Simulation summary

pristine W(110), C atom (in C5H13O2Si; bonded to 2 H, C and Si) of reacted Si(nPr)(OMe)3 (split into C5H13O2Si (on W) and CH3O (on W)), surface coverage 0.67 nm⁻²; r2SCAN ΔSCF on r2SCAN+rVV10 geometries (remark: not checked against measurements; other products may be lower); core-level C 1s binding-energy shift (relative to C bonded to 2 H, C and Si in gaseous Si(nPr)(OMe)3, after adding the adsorbate-free surface's work function) -0.64 eV; initial-state part of the C 1s shift (relative to C bonded to 2 H, C and Si in gaseous Si(nPr)(OMe)3, after adding the adsorbate-free surface's work function) 1.32 eV; final-state (screening) part of the C 1s shift (relative to C bonded to 2 H, C and Si in gaseous Si(nPr)(OMe)3, after adding the adsorbate-free surface's work function) -1.96 eV
OH-terminated m-HfO2(-111) (terminal OH: 2.3 nm⁻², bridging OH: 2.3 nm⁻²), C atom (in C9H16HfN2; bonded to 3 H and N; one of 3 alike) of the adsorbed product of the step O-Hf(C5H5)(NMe2)2* + O → O-Hf(C5H5)(NMe2)(NMeCH2)* + OH (earlier: HfCp(NMe2)3 binds at O-H and loses NMe2 as HNMe2), surface coverage 0.76 nm⁻²; HSE06 ΔSCF on r2SCAN+rVV10 geometries (remark: not checked against measurements; the product may have lower forms); C 1s core-level shift (CLS) from the C site with 3 H and one N as bonded neighbors in gas-phase Hf(C5H5)(NMe2)3 -0.43 eV
AlN(0001), with three F for every four top Al atoms, C atom (bonded to 2 H, C and Zn, and to Al of the surface; C-C 1.55 Å, C-Zn 1.98 Å, C-surface Al 2.27 Å) of intact adsorbed ZnEt2, coverage 1.00 per nm²; HSE06 ΔSCF on r2SCAN+rVV10 geometries (remark: not checked against measurements; the slab has an unscreened polarization field; at best metastable, as a reacted form is lower; a bond of the surface opens); ΔEB(C 1s) vs. C bonded to 2 H, C and Zn in the free ZnEt2 molecule 1.59 eV
hydroxylated wurtzite ZnO(0001) (5.6 bridging OH/nm²), C atom (in C4H10In; bonded to 2 H, C and In; one of 2 alike) of the adsorbed product of the step O-H* + InEt3 → O-InEt2* + C2H6, surface coverage 0.92 nm⁻²; PBEsol ΔSCF on r2SCAN+rVV10 geometries (remark: not checked against measurements; the slab has an unscreened polarization field; the product may have lower forms); core-level C 1s binding-energy shift (relative to C bonded to 2 H, C and In in gaseous InEt3) -2.07 eV
hydroxylated α-cristobalite SiO2(101) (single silanols, 4.9 OH/nm²), C atom (in C3H9OSi; bonded to 3 H and Si; one of 2 alike) of the adsorbed product of the step O-SiMe3* + H2O2 → O-SiMe2(OMe)* + H2O (earlier: SiMe3(NMe2) binds at O-H and loses NMe2 as HNMe2), surface coverage 0.61 nm⁻²; r2SCAN ΔSCF on r2SCAN+rVV10 geometries (remark: not checked against measurements; the product may have lower forms); XPS chemical shift of C 1s with respect to C bonded to 3 H and one Si in gaseous (dimethylamino)trimethylsilane 0.20 eV
bare Ge(100), with buckled dimers (p(2×2)), C atom (bonded to 2 C and Co, and to Ge of the surface) of intact adsorbed dicobalt hexacarbonyl tert-butylacetylene, coverage 0.78 per nm²; PBEsol ΔSCF on r2SCAN+rVV10 geometries (remark: not checked against measurements; partly dissociated, with a bond stretched by over 18%); core-level C 1s binding-energy shift (relative to C bonded to 2 C and 2 Co in gaseous CCTBA) -1.75 eV
gaseous dimethyl sulfide (Me2S), C atom (bonded to 3 H and S; one of 2 alike), isolated-molecule calculation; all-electron r2SCAN ΔSCF on r2SCAN+rVV10 geometries; C 1s core-level shift with respect to C bound to 4 H atoms in gaseous CH4 0.38 eV
bare hexagonal La2O3(0001), C atom (bonded to O and 2 C) of intact adsorbed acetylacetone (enol), coverage 0.83 per nm²; HSE06 ΔSCF on r2SCAN+rVV10 geometries (remark: not checked against measurements; at best metastable, as a reacted form is lower; a little less sure, as it converged slowly); C 1s CLS (ref. C in gas-phase acacH, bonded to O and 2 C, heavy-neighbour distances 1.25, 1.43 and 1.50 Å) -2.02 eV
NH2/NH-terminated β-Si3N4(0001) with 6.0 NH2 nm⁻² and 6.0 NH nm⁻², C atom (in C6H18HfN3; bonded to 3 H and N; one of 2 alike) of the adsorbed product of the step N-Hf(NEtMe)3* + NH3 → N-Hf(NH2)(NEtMe)2* + HNEtMe (earlier: Hf(NEtMe)4 binds at N-H and loses NEtMe as HNEtMe), surface coverage 0.67 nm⁻²; HSE06 ΔSCF on r2SCAN+rVV10 geometries (remark: not checked against measurements; the product may have lower forms); core-level shift of C 1s, referenced to C bonded to 3 H and N in isolated Hf(NEtMe)4, mean of 4 such atoms -1.62 eV
adsorbate-free cubic-phase TaN(100) with structural distortion, C atom (bonded to 2 O and C, and to Ta of the surface) of intact adsorbed CF3COOH, surface coverage 0.65 nm⁻²; PBEsol ΔSCF on r2SCAN+rVV10 geometries (remark: not checked against measurements; the thin slab distorts; the surface is metastable, as it has a lower form; the slab is probably too thin, so it may be 0.4 eV off); vacuum-referenced C 1s binding-energy shift (work function of the adsorbate-free surface added) vs. gas-phase CF3COOH (C bonded to 2 O and C) -5.86 eV
GaN(10-10), with one NH2 on each top Ga and one H on each top N, C atom (in C2H6Ga; bonded to 3 H and Ga; one of 2 alike) of the adsorbed product of the step N-H* + GaMe3 → N-GaMe2* + CH4, coverage 1.01 per nm²; HSE06 ΔSCF on r2SCAN+rVV10 geometries (remark: not checked against measurements; the product may have lower forms); C 1s core-level shift relative to C bonded to 3 H and Ga in gas-phase GaMe3 -1.59 eV
4H-SiC(0001), with one OH on each top Si atom, C atom (bonded to 3 H and C; one of 2 alike) of intact adsorbed AlMe2(OiPr), coverage 1.02 per nm²; HSE06 ΔSCF on r2SCAN+rVV10 geometries (remark: not checked against measurements; an idealized termination); shift in carbon 1s binding energy from that of carbon bonded to 3 H and one C in gaseous dimethylaluminium isopropoxide -0.83 eV
hydroxylated monoclinic ZrO2(-111), with 4.5 bridging OH per nm², C atom (in C5HF6O2; bonded to O and 2 C; one of 2 alike) of reacted hexafluoroacetylacetone (enol) (split into C5HF6O2 (on Zr) and H (on O)), coverage 0.75 per nm²; PBEsol ΔSCF on r2SCAN+rVV10 geometries (remark: not checked against measurements; other products may be lower; less sure, as electrons probably drifted into a level that the hole pulls down); core-level C 1s binding-energy shift (relative to C bonded to O and 2 C in gaseous Hhfac, a mean over 2 such atoms) -1.77 eV
bare NiAl(110), C atom (bonded to H, 2 C and Mg; one of 5 alike) of adsorbed MgCp2 (with a ligand detached from its metal), coverage 1.08 per nm²; RPBE ΔSCF on r2SCAN+rVV10 geometries (remark: not checked against measurements; partly dissociated, with a bond stretched by over 18%); core-level C 1s binding-energy shift (relative to C bonded to H, 2 C and Mg in gaseous MgCp2, after adding the adsorbate-free surface's work function) -1.07 eV
clean NiSi(010) slab (Miller indices referred to the Pnma cell with b shortest), C atom (bonded to N and 3 C; one of 2 alike) of intact adsorbed W(NtBu)2(NMe2)2, surface coverage 0.44 nm⁻²; r2SCAN ΔSCF on r2SCAN+rVV10 geometries (remark: not checked against measurements; the thin slab distorts; the surface is metastable, as it has a lower form; partly dissociated, with a bond stretched by over 18%); core-level C 1s binding-energy shift (relative to C bonded to N and 3 C in gaseous W(NtBu)2(NMe2)2, after adding the adsorbate-free surface's work function) -0.12 eV; initial-state part of the C 1s shift (relative to C bonded to N and 3 C in gaseous W(NtBu)2(NMe2)2, after adding the adsorbate-free surface's work function) 1.66 eV; final-state (screening) part of the C 1s shift (relative to C bonded to N and 3 C in gaseous W(NtBu)2(NMe2)2, after adding the adsorbate-free surface's work function) -1.78 eV
pristine Cu(111), C atom (bonded to 3 H and C; one of 2 alike) of intact adsorbed 3-hexyne, surface coverage 0.67 nm⁻²; RPBE ΔSCF on r2SCAN+rVV10 geometries (remark: not checked against measurements); core-level C 1s binding-energy shift (relative to C bonded to 3 H and C in gaseous hexyne, after adding the adsorbate-free surface's work function) -1.36 eV
pristine Mo(110), C atom (in C5H4; bonded to H and 2 C, and to 2 Mo of the surface; one of 2 alike) of the adsorbed product of the step C5H5* → C5H4* + H* (earlier: Cp is adsorbed alone), surface coverage 0.89 nm⁻²; PBEsol ΔSCF on r2SCAN+rVV10 geometries (remark: not checked against measurements; the product may have lower forms); core-level C 1s binding-energy shift (relative to C bonded to H and 2 C in gaseous CpH, C-C 1.35 to 1.46 Å, after adding the adsorbate-free surface's work function) -0.91 eV
clean TiN(100) slab, C atom (in C2H5; bonded to 2 H and C, and to Ti of the surface; one of 2 alike) of the adsorbed product of the step ZnEt* → Zn* + Et* (earlier: ZnEt2 dissociates at its bond to Et), surface coverage 0.86 nm⁻²; r2SCAN ΔSCF on r2SCAN+rVV10 geometries (remark: not checked against measurements; the product may have lower forms); C 1s core-level shift vs. C bonded to 3 H and C in gaseous DEZ (adsorbate-free surface work function added) -4.34 eV; initial-state part of the C 1s shift (relative to C bonded to 3 H and C in gaseous ZnEt2, after adding the adsorbate-free surface's work function) -1.48 eV; final-state (screening) part of the C 1s shift (relative to C bonded to 3 H and C in gaseous ZnEt2, after adding the adsorbate-free surface's work function) -2.86 eV
α-Al2O3 (0001) (hydroxylated, bridging OH: 15.3 nm⁻²), C atom (in a molecule with no bond to the surface; bonded to 2 H and 2 C) of intact adsorbed EtCOOH, surface coverage 0.73 nm⁻²; PBEsol ΔSCF on r2SCAN+rVV10 geometries (remark: not checked against measurements); core-level C 1s binding-energy shift (relative to C bonded to 2 H and 2 C in gaseous EtCOOH) -1.14 eV
pristine Co(0001), C atom (bonded to H and 2 C, and to 2 Co of the surface; one of 2 alike) of intact adsorbed (benzene)(1,3-cyclohexadiene)ruthenium, surface coverage 1.19 nm⁻²; PBEsol ΔSCF on r2SCAN+rVV10 geometries (remark: not checked against measurements; partly dissociated, with a bond stretched by over 18%); core-level C 1s binding-energy shift (relative to C bonded to H, 2 C and Ru in gaseous Ru(C6H6)(chd), C-C 1.42 to 1.43 Å, C-Ru 2.13 Å, after adding the adsorbate-free surface's work function) -0.49 eV
Ru(0001)-(1×1)-H with H in all fcc hollows, C atom (in C12H31MoN4, which has no bond to the surface; bonded to N and 3 C; one of 2 alike) of reacted Mo(NtBu)2(NMe2)2 (turned into C12H31MoN4 (with H from the slab, with no bond to the surface)), surface coverage 0.63 nm⁻²; r2SCAN ΔSCF on r2SCAN+rVV10 geometries (remark: not checked against measurements; other products may be lower; the hole is probably overscreened in this small cell; a charge-transfer final state, so the main line may lie higher); core-level C 1s binding-energy shift (relative to C bonded to N and 3 C in gaseous Mo(NtBu)2(NMe2)2, after adding the adsorbate-free surface's work function) 0.74 eV; final-state (screening) part of the C 1s shift (relative to C bonded to N and 3 C in gaseous Mo(NtBu)2(NMe2)2, after adding the adsorbate-free surface's work function) -1.12 eV
clean GaAs(110) slab, C atom (bonded to 2 F and C, and to As of the surface) of intact adsorbed hexafluorobutadiene, surface coverage 0.74 nm⁻²; r2SCAN ΔSCF on r2SCAN+rVV10 geometries (remark: not checked against measurements); C 1s BE shift (reference: C attached to C and 2 F in C4F6 vapor) -2.04 eV; initial-state C 1s binding energy shift with respect to C bound to 2 F and another C in gaseous C4F6 0.13 eV; final-state contribution to the C 1s core-level shift relative to C bonded to 2 F and C in gas-phase C4F6 -2.17 eV
4H-SiC/SiO2 heterostructure formed on the polar faces, C atom (bonded to 1 H at 1.09 Å and 3 Si at 1.86 to 1.87 Å; bonded to the added H; 3.9 Å into the 4H-SiC from the interface at the Si face (0001) of 4H-SiC) at a Si vacancy with added 3 H (charge -1; 3.4 Å into the 4H-SiC from the interface at the Si face (0001) of 4H-SiC) in a stack; HSE06 ΔSCF (remark: atoms' shifts narrowly missed their lab check; one small model of the interface); defect-induced shift in the C 1s binding energy of the same atom -0.50 eV
Si0.5Ge0.5(100)-p(2×2) (clean, asymmetric-dimer model), C atom (in C2H6N; bonded to 3 H and N; one of 2 alike) of reacted HfCp(NMe2)3 (split into C9H17HfN2 (on Ge) and C2H6N (on Si)), surface coverage 0.82 nm⁻²; HSE06 ΔSCF on r2SCAN+rVV10 geometries (remark: not checked against measurements; one random arrangement of the alloy; other products may be lower); C 1s core-level shift (CLS) from the C site with 3 H and one N as bonded neighbors in gas-phase Hf(C5H5)(NMe2)3 -0.54 eV